Simulation summary

Task: estimate the DFT (r2SCAN) result for an iodine interstitial in Rh (Fm3̄m, cubic) (in equilibrium with I2 at 1 bar, compound phases excluded) (remark: not checked against measurements; the small cell strains the interstitial, raising its energy).
Answer: log10 of the solubility in I atoms per host atom (100 °C) -118.4, log10 of the solubility in I atoms per host atom (400 °C) -67.5 and log10 of the solubility in I atoms per host atom (800 °C) -43.9

Task: estimate the r²SCAN+rVV10//rev-vdW-DF2 result for Al(CH₃CH(CH₂)CH₃)3Cl* → Al(CH₃CH(CH₂)CH₃)3* + Cl* on the Al/Ni-terminated NiAl(110) surface (remark: the same calculation in rev-vdW-DF2 missed its lab check).
Answer: activation barrier from the adsorbed reactant 0.52 eV

Task: estimate the B2GP-PLYP-D3(BJ)//ωB97X-D3(BJ) result for gaseous Hf(NEt2)2 (name: bis(diethylamido)hafnium) (remark: not checked against measurements).
Answer: vertical ionization energy 5.81 eV and adiabatic ionization energy (the cation is rearranged) 5.13 eV

Task: estimate the DFT (r2SCAN) result for substitutional Mn on Ni sites at the (101) twin boundary of MnP-type NiSi (on a Ni site at a distance of 1.8 Å from the grain boundary plane, 1 solute atom per 1.01 nm² of boundary) (remark: not checked against measurements).
Answer: segregation energy from a substitutional site in bulk NiSi (negative if bound) 0.11 eV

Q: What does DFT (r2SCAN) give for layered hexagonal (held flat) Al0.75Sc0.25N with Zn on 6.25% of the cation sites and compensating vacancies on 2.08% of the N sites (stress-free, one quasi-random Al33Sc12Zn3N47 cell) (remark: the same calculation in HSE06 missed its lab check)?
A: The calculated band gap (counting any defect levels) is 1.19 eV.

Task: estimate the rev-vdW-DF2 on r²SCAN+rVV10 geometries result for one triplet O2 molecule in a-Al₂SiO₅ (remark: not checked against measurements; a learned potential made the glass; the search can miss sites where the gas takes an electron or reacts; in some cells counted from a lower form of the glass).
Answer: barrier to diffusion (highest point of the easiest path through the glass, relative to the lowest site, median over 5 cells) 2.25 eV

Task: estimate the r²SCAN on r²SCAN+rVV10 geometries result for a surface Zr atom (bonded to 7 O and H, and to Si of the adsorbate; 1.2 Å below the adsorbate-free surface's top heavy atom) beside reacted SiH2I2 (split into SiH2 (on O and Zr), I (on Zr) and I (with no bond to the surface)) on (1̄11)-oriented monoclinic ZrO₂ after surface hydroxylation (4.5 × 10¹⁴ OH/cm² in bridging sites) (at a coverage of 0.75/nm²) (remark: other products may be lower; less sure, as electrons probably drifted into a level that the hole pulls down).
Answer: Bader charge of Zr (with the core hole, counting its charge) 2.65 e

Task: estimate the HSE06 on r²SCAN geometries result for an In atom (bonded to 5 O; to 6 O without the defect; 2.72 Å from the defect) at interstitial H (charge +1; as a hydroxyl; nearest metals Ga at 2.4 Å, Zn at 2.5 Å, In at 2.7 Å, Ga at 2.8 Å and In at 3.1 Å) in amorphous InGaZnO4 (remark: such values missed their lab check, which had only other elements; a learned potential made the glass; the sign means little, as η is near 1).
Answer: quadrupole coupling C_Q of ¹¹⁵In -395 MHz